DFT results

According to r2SCAN meta-GGA, gallium-doped diamond (Fd-3m, 3.12% of C sites substituted, 5.5×10²¹ cm⁻³) (periodic dopants in charge state q = 0, undoped lattice parameters from r2SCAN, w/o SOC) (remark: not checked against measurements; its carriers are neither clearly free nor bound) has a doping-induced conduction band edge shift (aligned at the host cores) of 0.231 eV, an unfolded weight at the conduction band edge E$_{c}$ of 88 % and a percentage contribution of gallium to the conduction band minimum (CBM) of 5.9 %. At the HSE06 on r2SCAN+rVV10 geometries level, 2H-MoSe2 (P63/mmc) with Ti on 4.17% of the Mo sites (6.7×10²⁰ cm⁻³) (bulk layered crystal, periodic array of neutral dopants, at the undoped r2SCAN+rVV10 lattice, no spin-orbit coupling) (remark: not checked against measurements; its carriers are neither clearly free nor bound) shows a doping-induced conduction band edge shift (aligned at the host cores) of 0.055 eV, an unfolded weight at the conduction band edge E$_{c}$ of 97 % and a percentage contribution of titanium to the conduction band minimum (CBM) of 0.4 %. According to TASK on r2SCAN geometries, aluminum-doped diamond (Fd-3m, 0.781% of C sites substituted, 1.4×10²¹ cm⁻³) (periodic dopants in charge state q = 0, undoped lattice parameters from r2SCAN, w/o SOC) (remark: not checked against measurements; its carriers are neither clearly free nor bound) has a doping-induced conduction band edge shift (aligned at the host cores) of 0.052 eV, an unfolded weight at the conduction band edge E$_{c}$ of 96 %, a percentage contribution of aluminum to the conduction band minimum (CBM) of 1.1 % and a conduction-band-edge spin splitting ΔE$_{c}$ (minority − majority) of 0.003 eV. At the TASK on r2SCAN+rVV10 geometries level, γ-InSe (R3m) doped with N on 3.12% of the Se sites (5.3×10²⁰ cm⁻³) (bulk layered crystal, periodic array of neutral dopants, site bound to 3 In within the top half of its layer (z axis), at the pristine r2SCAN+rVV10 lattice, dopant on a 3m site, spin-orbit coupling not included) (remark: not checked against measurements; another form is close in energy, and other methods may prefer it; its carriers are neither clearly free nor bound) shows a doping-induced conduction band edge shift (aligned at the host cores) of -0.061 eV, an unfolded weight at the conduction band edge E$_{c}$ of 96 %, a percentage contribution of nitrogen to the conduction band minimum (CBM) of 1.7 % and a conduction-band-edge spin splitting ΔE$_{c}$ (minority − majority) of 0.020 eV.